rev-vdW-DF2 gives the reaction MoHCp(CO)3* + O* → MoH(cyclo[CCHCHCHCH])(CO)3* + OH* on Mo(110) precovered with 11.4 O per nm² (1.75 nm² cell) (remark: the layer has a lower arrangement that the search missed; the barrier may be far too high, as the path may not begin at the reactant's lowest pose; the layer rearranges into a higher form than its reference, and a lower one may exist) a C-H bond length in the transition state (breaking bond) of 1.39 Å, a forming H-O bond distance at the TS of 1.26 Å, a magnitude of the TS imaginary frequency with the slab atoms held fixed of 1350 1/cm, a q_Bader(ads) at the TS of -1.94 e and a ZPE correction to E_a,fwd of -0.12 eV.
HISS predicts that aluminum vacancy near the interface of (0001)-oriented Al0.25Ga0.75N with Al2O3 (0.8 Å into the Al0.25Ga0.75N from interface 1, the Ga face, (0001), of Al0.25Ga0.75N against Al2O3, at a site bonded to 3 N + 1 O) (remark: one site in one model; a metastable level in HSE06; includes a wider rearrangement of the stack; not converged with the cell's size; the same calculation in HSE06 missed its lab check) has a +2/-1 trap level above the Al0.25Ga0.75N valence band edge of 2.13 eV.
HSE06//r2SCAN+rVV10 gives partially Br-substituted Ge(111):H (one H per top Ge atom, 4.8 H nm⁻² exchanged for Br) (1.25 nm² cell) (remark: r2SCAN+rVV10 missed its lab check on level shifts) an E_HOMO of the slab's top half (vs. vacuum level) of -5.82 eV and a lowest unoccupied eigenvalue of the upper half of the slab, aligned to the vacuum level of -4.68 eV.
PBEsol ΔSCF on r2SCAN+rVV10 geometries gives an Al atom (bonded to 3 Cl, and to N of the surface) of intact adsorbed AlCl3 on fully NH-covered TiN(111), with NH on the N sites that continue the bulk lattice (coverage 1.08 per nm²) (remark: not checked against measurements; an idealized termination; a bond of the surface opens) a work-function-corrected Al 2p3/2 binding energy shift vs. Al with 3 bonded Cl neighbours in AlCl3 vapour (Φ of the adsorbate-free surface added) of -5.56 eV.
rev-vdW-DF2 gives a bilayer of H-MoSTe (S-Mo-Te from the bottom) in AbA BaB stacking (sites lettered from the bottom, anions in capitals) (remark: not checked against measurements; rough, as the gap is nearly or fully closed; sensitive to the choice of valence shells) an interlayer distance between facing atomic planes of 3.205 Å.
LDA on r2SCAN+rVV10 geometries gives the 180° domain wall on (010) in polar orthorhombic (Pca21) Hf0.889Y0.056Nb0.056O2 (with the tetragonal pattern kept and the polar layers in register, one random arrangement of 216 sites) (remark: not checked against measurements; a lower form on the path isn't counted) a wall energy of 392 mJ/m².
HSE06 predicts that a defect pair of a Ca-on-Al substitution and a B-on-Al substitution (CaAl–BAl) in w-AlN (charge 0, spin 1/2, about Cs symmetry, nucleus: Al with 4 N at 1.82 to 1.91 Å, 1.91 Å from the atom with the most spin, mean of 2 alike) has a ²⁷Al quadrupolar coupling constant of 5.55 MHz, an asymmetry parameter η of 0.49, an integrated spin magnetization in the atom's Voronoi volume of 0.000 electrons, a PAW-sphere s spin population of the atom of -0.003 electrons, a site-projected net spin of p character (PAW sphere) of -0.005 electrons and a d contribution to the site's PAW-sphere spin magnetisation of 0.004 electrons.
HSE06 on r2SCAN geometries predicts that an O atom (bonded to 3 Ga at 1.82 to 2.01 Å) in amorphous Ga2O3 (defect-free, quenched sample 7) (remark: such values missed their lab check; a learned potential made the glass) has a ¹⁷O quadrupole coupling C_Q (eQV_zz/h) of 6.39 MHz.
r2SCAN+rVV10 gives the etch step F2(g) → 2 F (each on 1 C) (F2 breaking its F-F bond) on bare diamond(100) surface in its (2×1) symmetric-dimer reconstruction (1.01 nm² cell) (remark: not checked against measurements; no saddle was found; r2SCAN+rVV10's magnetism here may be an artefact) a forward barrier from the starting geometry of the path of 0.00 eV.
RPBE on r2SCAN geometries predicts that rhodium impurity atoms dissolved in RuSi (Pm-3m) (rich limits set by the pure elements or spontaneous vacancies, ignoring other compounds) (remark: the same calculation in r2SCAN missed its lab check; this route is in doubt) has an equilibrium E_a for Ru-vacancy-assisted diffusion from the ground-state site, Ru-rich of 4.62 eV, a Ru-rich equilibrium activation enthalpy of diffusion via V_Si, with its most stable site as the zero of energy of 3.92 eV, a Si-rich equilibrium activation enthalpy of diffusion via V_Ru, with its most stable site as the zero of energy of 4.15 eV and an equilibrium E_a for Si-vacancy-assisted diffusion from the ground-state site, Si-rich of 5.33 eV.
PW6B95-D3(BJ)//ωB97X-D3(BJ) gives the gas-phase ligand exchange Rh(EtCp)(CO)2 + Al(CH3)3 → Rh(CH3)(CO)2 + Al(EtCp)(CH3)2 (remark: not checked against measurements; one step's saddle wasn't found in DFT) a relative enthalpy ΔH of the singlet TS in step 1 of 2 at 298 K (separated reactants as zero) of 74.4 kJ mol⁻¹.
r²SCAN predicts that diamond (Fd-3m) with As on 1.56% of the C sites (2.8×10²¹ cm⁻³) (periodic array of neutral dopants, at the undoped r2SCAN lattice, no spin-orbit coupling) (remark: the same calculation in HSE06 missed its lab check) has a rigid-band electron optical effective mass of the undoped host at equal carrier density of 0.431 m_0 and an unscreened plasma energy of the undoped host in the rigid-band approximation at the same electron concentration of 2.98 eV.
harmonic transition-state theory on r2SCAN+rVV10//rev-vdW-DF2 predicts that the loss of one I atom from adsorbed SiI2 to the Co/Si-terminated CoSi2(110) surface, leaving SiI* and I* (remark: the same calculation in rev-vdW-DF2 missed its lab check on barriers; an adsorbate has partly split) has a log10 of the forward rate constant in s⁻¹ at 200 °C of 10.7, a log10 of the forward rate constant in s⁻¹ at 300 °C of 11.0 and a log10 of the forward rate constant in s⁻¹ at 400 °C of 11.2.
HSE06 predicts that a defect pair of an Y-on-Hf substitution and a W-on-Hf substitution (YHf–WHf) in HfZrO4 (Pc) (polar orthorhombic phase, Hf and Zr in alternate (001) planes, charge 0, spin 1/2, about C1 symmetry, nucleus: O with 1 W at 1.89 Å, 1 Zr at 2.21 Å and 1 Y at 2.35 Å, 1.89 Å from the atom with the most spin) has a ¹⁷O principal hyperfine coupling constant (smallest in magnitude) of 8.70 MHz, an intermediate-magnitude principal value of the ¹⁷O hyperfine tensor of 12.2 MHz, an oxygen-17 hyperfine interaction tensor eigenvalue farthest from zero of -23.7 MHz and a core-polarization contribution to the ¹⁷O isotropic hyperfine coupling constant of 6.32 MHz.
PBEsol ΔSCF on r2SCAN+rVV10 geometries predicts that a C atom (bonded to 3 C) of intact adsorbed Pt(MeCp)Me3 on amorphous InGaZnO4 with 6.9 OH per nm² (coverage 0.86 per nm²) (remark: its lab check passed, but had no case like this; one small patch, and a learned potential made the glass; the surface is metastable, as it has a lower form; partly dissociated, with a bond stretched by over 18%; a bond of the surface opens) has an E_B(C 1s) (adsorbate-free surface E_vac = 0, calibrated to one experimental line) of 288.98 eV.
HISS predicts that substitutional carbon (C_O) near the interface in an amorphous HfO2-on-InGa3Zn2O8 stack, both layers amorphous (0.1 Å into the amorphous HfO2 from interface 1) (remark: one site in one model; a metastable level in HSE06; includes a wider rearrangement of the stack; its depth differs with its charge; the same calculation in HSE06 missed its lab check) has a +3/+2 CTL referenced to the VBM of amorphous InGa3Zn2O8 of 3.08 eV.
r2SCAN+rVV10 gives a single B adatom on bare β-Mo2N(001) (remark: not checked against measurements; the slab's magnetism may be an artefact) a ΔE_ads from the free atom (negative = exothermic) of -7.118 eV.
ωB97M-V//ωB97X-D3(BJ) gives the gas-phase proton-transfer ligand exchange between MoO2F2 and (CH3)3CNH2 forming MoO2((CH3)3CNH)F + HF a transmission coefficient κ (Eckart tunneling, highest TS, 100 °C) of 1, a transmission coefficient κ (Eckart tunneling, highest TS, 200 °C) of 1, a transmission coefficient κ (Eckart tunneling, highest TS, 300 °C) of 1 and a transmission coefficient κ (Eckart tunneling, highest TS, 400 °C) of 1.
PBEsol ΔSCF on r2SCAN+rVV10 geometries predicts that an N atom (in C12H29N3Ta; bonded to 2 C and Ta; one of 2 alike) of the adsorbed product of the step O-H* + Ta(NtBu)(NEt2)3 → O-Ta(NtBu)(NEt2)2* + HNEt2 on amorphous HfO2 with 6.7 OH per nm² (coverage 0.84 per nm²) (remark: not checked against measurements; one small patch, and a learned potential made the glass; the product may have lower forms) has a N 1s binding energy shift with respect to N bonded to 2 C and Ta in gas-phase TBTDET of -1.06 eV.
HSE06 predicts that a defect pair of a C antisite on the Si site and a C antisite on the Si site (CSi–CSi) in 4H-SiC (in its lowest form at each charge) (remark: not checked against measurements) has a double donor level (+1/+2) above E_v of 0.16 eV, a pressure coefficient of the (+2/+1) transition level relative to the valence band maximum of -4 meV/GPa and a pressure coefficient of E_C − ε(+2/+1) of 6 meV/GPa.
rev-vdW-DF2 predicts that SiCl4 adsorbed on the CH3-precovered, Si-terminated C54-TiSi2(111) surface (8.8 CH3/nm²) (1.36 nm² cell) (remark: the surface itself rearranges; may include a further rebuilding of the surface) has a longest Cl-Si bond length in the adsorbate of 2.04 Å.
rev-vdW-DF2 predicts that the band of the O-H stretch of weakly hydrogen-bonded OH bonded to Si (one mode per cell) at the reacting site before the step O-SiMe3* + GaMe3 → O-GaMe2* + SiMe4 (earlier: SiMe3(NMe2) binds at O-H and loses NMe2 as HNMe2) on hydroxylated α-cristobalite SiO2(101) (single silanols, 4.9 OH/nm²) (1.6 nm² cell) (remark: not checked against measurements) has an IR intensity per cell with the field normal to the surface of 1.2 km/mol.
ωB97M-V//ωB97X-D3(BJ) predicts that the gas-phase ligand exchange HfI4 + SiCl4 → HfClI3 + SiCl3I (remark: not checked against measurements) has a Δ_rH(298 K) of 3.5 kJ mol⁻¹, a Δ_rG(100 °C, 1 bar) of -7.8 kJ mol⁻¹, a Δ_rG(200 °C, 1 bar) of -10.9 kJ mol⁻¹, a Δ_rG(300 °C, 1 bar) of -14.0 kJ mol⁻¹ and a Δ_rG(400 °C, 1 bar) of -17.1 kJ mol⁻¹.
r2SCAN+rVV10 predicts that monoclinic P21/c ZrO2 co-doped with Ba (3.12%) and W (3.12%) on the cation sublattice (stress-free, one quasi-random Zr30BaWO64 cell) has a beta angle of the monoclinic unit cell of 98.7 ° and a cell volume normalised by the number of cation sites of 35.23 Å3.